Computed values

CaCu5-type YCu5 (space group P6/mmm) was studied in r2SCAN+rVV10, where its ΔE_f equals -0.19 eV atom⁻¹.

Ba2Co(SeO3)3 (space group P-1) was studied in r2SCAN+U, where its magnetization M equals 0.00 μB per atom.

Ge(TeO3)2 (space group P21/c) (temperature: 300, mass of: Te, mass: 209.0) was studied in Boltzmann equation in r2SCAN, with Te's mass set to 209, where its r2SCAN Boltzmann-transport lattice thermal conductivity κ_lat at 300 K, averaged over x, y and z, with the mass of one element artificially changed equals 6.84 W/(m K), its phonon thermal conductivity κ_ph in the highest-κ direction at 300 K, from the Boltzmann equation with r2SCAN and a modified mass for one element equals 10.80 W/(m K), its smallest principal component of the lattice thermal conductivity tensor at 300 K from the Boltzmann transport equation with r²SCAN and a modified mass for one element equals 4.08 W/(m K), its r2SCAN-BTE phonon thermal conductivity anisotropy factor (highest/lowest direction) at 300 K after changing the atomic mass of one element equals 2.65, its orientationally averaged lattice thermal conductivity κ_l at 300 K with monoisotopic elements and mass substitution on one species (Peierls–Boltzmann equation, r2SCAN) equals 7.01 W/(m K) and its mean phonon Γ/ω at 300 K (r2SCAN BTE, atomic mass of one species altered) equals 1.33 %.

Within Meep, on PBEsol, Y3NiGe2 (space group Pnma) (gap: HSE06, wavelength: 193, period: 100, width: 30, height: 150) is found to have an extinction ratio of the wire-grid polariser at a wavelength of 193 nm of 18.1 dB and a wire grid polarizer transmission (193 nm) of 31 %.

Rb2MgTe2 (space group Ibam) was studied in HSE06 hybrid DFT, where its computed minimum vertical gap between the valence and conduction bands equals 3.32 eV.

Within r2SCAN meta-GGA, KMgAsO4 (space group R-3) is found to have a bulk modulus B of 65 GPa.

SiPN3 (space group P21) was studied in r2SCAN meta-GGA, where its G-modulus equals 118 GPa and its Young modulus equals 279 GPa.

Within r2SCAN meta-GGA, YBO3 (space group Cmcm) is found to have a computed bandgap of 5.89 eV.

TiMoRe2 (space group Fm-3m) was studied in r2SCAN, from the Fermi surface, where its mean plasma energy ħω_p equals 3.95 eV.

TiRuO4 (space group Cmmm) was studied in r2SCAN meta-GGA, where its bulk modulus B equals 252 GPa.

Within Eliashberg theory (on r2SCAN's linear response, with PBEsol's spin-orbit correction), ScTaC2 (space group R-3m) is found to have a γ (r2SCAN, with SOC correction if any) of 1.66 mJ/(mol K²), an anisotropic Eliashberg T_c (r2SCAN, with any spin-orbit correction) of 0.0 K, a total EPC strength of 0.26, an isotropic Migdal–Eliashberg critical temperature of 0.0 K, a λ⟨ω²⟩ (r2SCAN, with any SOC correction) of 608 meV² and an α²F-weighted log-average phonon energy from r2SCAN, including any correction for SOC of 32.5 meV.

galena (PbS) (space group Fm-3m) was studied in G0W0@r2SCAN, where its N_v*K* (electrons, G_0W_0) equals 3.4, its G0W0 electron effective mass along the lightest direction equals 0.11 m_0, its G0W0 electron effective mass along the heaviest direction equals 0.11 m_0, its assured N_v*K* for electrons from one-shot GW equals 3.4 and its assured electron DOS mass m_de from one-shot GW equals 0.26 m_0.

LiNiRhF6 (space group P42nm) was studied in r2SCAN+U, where its mass per unit volume equals 4.75 g/cm^3 and its E_hull (compound itself excluded from the hull) equals -13 meV atom⁻¹.

Within r2SCAN meta-GGA, CaBeO2 (space group P3121) is found to have a mass per unit volume of 3.21 g/cm^3, an E_hull (compound itself excluded from the hull) of 33 meV atom⁻¹ and an E_coh of 5.96 eV atom⁻¹.

Within r2SCAN+U, Mn7F16 (space group R-3) is found to have a G-modulus of 26 GPa and a Young modulus of 69 GPa.

Within r2SCAN meta-GGA, MgZn2S3 (space group Cmc21) is found to have a static relative permittivity of 7.7.